First-principles data

r2SCAN+D3(BJ) gives Ag₂Sb₂SeS₅ (space group Cm) (remark: doubtful: it includes the strain energy of another functional's geometry) an energy of mixing from AgSbSe3 and AgSbS3 in the C2/m structure of 7.961 meV/atom.